Simulation summary

formula, space group, method, result
Rb2CoAuO4, Amm2, r2SCAN+U, mean Bader charge on rubidium atoms 0.87 e; mean Bader charge on cobalt atoms 1.40 e; mean Bader charge on gold atoms 1.04 e; mean Bader charge on oxygen atoms -1.05 e
Ta3TeI7, P3m1, r2SCAN+rVV10, mean Bader charge on tantalum atoms 1.27 e; mean Bader charge on tellurium atoms -0.53 e; mean Bader charge on iodine atoms -0.47 e
SrFeOSe, Cmc2_1, DFT (r2SCAN), mean Bader charge on strontium atoms 1.55 e; mean Bader charge on iron atoms 1.13 e; mean Bader charge on oxygen atoms -1.36 e; mean Bader charge on selenium atoms -1.32 e
BaIrO3, Cmcm, DFT (r2SCAN), mean Bader charge on barium atoms 1.56 e; mean Bader charge on iridium atoms 1.66 e; mean Bader charge on oxygen atoms -1.08 e
Ca4Rh2Zn3, C2/m, DFT (r2SCAN), mean Bader charge on calcium atoms 1.22 e; mean Bader charge on rhodium atoms -1.55 e; mean Bader charge on zinc atoms -0.59 e
Ag2CuF4, Cmmm, r2SCAN+U, mean Bader charge on silver atoms 0.78 e; mean Bader charge on copper atoms 1.42 e; mean Bader charge on fluorine atoms -0.74 e
Sr2Mg3Cd, R-3m, DFT (r2SCAN), mean Bader charge on strontium atoms 1.20 e; mean Bader charge on magnesium atoms -0.13 e; mean Bader charge on cadmium atoms -2.00 e
RbKV2O6, C2/c, DFT (r2SCAN), mean Bader charge on rubidium atoms 0.89 e; mean Bader charge on potassium atoms 0.90 e; mean Bader charge on vanadium atoms 2.24 e; mean Bader charge on oxygen atoms -1.04 e
Cu2ZnGaS4, I-42m, DFT (r2SCAN), mean Bader charge on copper atoms 0.61 e; mean Bader charge on zinc atoms 0.95 e; mean Bader charge on gallium atoms 1.30 e; mean Bader charge on sulfur atoms -0.87 e
Y3Mg2Pt3, P6_3/mcm, DFT (r2SCAN), mean Bader charge on yttrium atoms 1.61 e; mean Bader charge on magnesium atoms 1.51 e; mean Bader charge on platinum atoms -2.62 e
Mg2FeO3, P-1, r2SCAN+U, mean Bader charge on magnesium atoms 1.75 e; mean Bader charge on iron atoms 1.40 e; mean Bader charge on oxygen atoms -1.63 e
Sc8Ni2In, C2/m, DFT (r2SCAN), mean Bader charge on scandium atoms 1.11 e; mean Bader charge on nickel atoms -3.15 e; mean Bader charge on indium atoms -2.62 e
FePt2, Cmcm, DFT (r2SCAN), mean Bader charge on iron atoms 0.90 e; mean Bader charge on platinum atoms -0.45 e
BiNiCrO5, P-1, r2SCAN+U, mean Bader charge on bismuth atoms 1.95 e; mean Bader charge on nickel atoms 1.39 e; mean Bader charge on chromium atoms 2.10 e; mean Bader charge on oxygen atoms -1.09 e
Sc4NiSi8, Pmm2, DFT (r2SCAN), mean Bader charge on scandium atoms 1.51 e; mean Bader charge on nickel atoms -1.20 e; mean Bader charge on silicon atoms -0.61 e
MgMn4S8, R-3m, DFT (r2SCAN), mean Bader charge on magnesium atoms 1.70 e; mean Bader charge on manganese atoms 1.34 e; mean Bader charge on sulfur atoms -0.88 e
MgZn2Al6, C2/m, DFT (r2SCAN), mean Bader charge on magnesium atoms 1.55 e; mean Bader charge on zinc atoms -0.69 e; mean Bader charge on aluminum atoms -0.03 e
BaPd5Ga3, Cmcm, DFT (r2SCAN), mean Bader charge on barium atoms 1.32 e; mean Bader charge on palladium atoms -0.51 e; mean Bader charge on gallium atoms 0.41 e
RhPdPt2, P4/mmm, DFT (r2SCAN), mean Bader charge on rhodium atoms 0.22 e; mean Bader charge on palladium atoms 0.12 e; mean Bader charge on platinum atoms -0.17 e
Li4CuPu3S8, R-3m, DFT (r2SCAN), mean Bader charge on lithium atoms 0.91 e; mean Bader charge on copper atoms 0.71 e; mean Bader charge on plutonium atoms 1.88 e; mean Bader charge on sulfur atoms -1.25 e
Na2In2GeS6, Cc, r2SCAN+rVV10, mean Bader charge on sodium atoms 0.87 e; mean Bader charge on indium atoms 1.36 e; mean Bader charge on germanium atoms 1.43 e; mean Bader charge on sulfur atoms -0.98 e
Ti5Sn3, P63/mcm, DFT (r2SCAN), mean Bader charge on titanium atoms 1.02 e; mean Bader charge on tin atoms -1.69 e
Tl(NO3)2, P1, DFT (r2SCAN), mean Bader charge on thallium atoms 1.33 e; mean Bader charge on nitrogen atoms 0.89 e; mean Bader charge on oxygen atoms -0.52 e
LaMg6Cu6, Immm, DFT (r2SCAN), mean Bader charge on lanthanum atoms 1.05 e; mean Bader charge on magnesium atoms 1.37 e; mean Bader charge on copper atoms -1.52 e